Calculated properties

crystal	symmetry	system	method	specific surface energy [J/m^2]
Ba2V2O7	C2/m	(010) surface, ending in Ba over 2 O	r²SCAN	0.49